gaseous SeCl(OSiMe3) (name: chloro(trimethylsiloxo)selenium) was studied in ωB97X-D3(BJ), where its Se–Cl distance equals 2.158 Å, its Se–O distance equals 1.758 Å and its angle subtended at Se by Cl and O equals 100 °.